## adsorbed Si(CH<sub>3</sub>)<sub>2</sub>(OC(CH<sub>3</sub>)(CHC(CH<sub>3</sub>)(O))) species on the (110) facet of Mo
rev-vdW-DF2 results
longest Si-C bond length in the adsorbate: 1.91 Å

## adsorbed Si(CH<sub>3</sub>)<sub>2</sub>(OC(CH<sub>3</sub>)(CHC(CH<sub>3</sub>)(O))) species on the (111) facet of Ir
rev-vdW-DF2 results
longest Si-C bond length in the adsorbate: 1.89 Å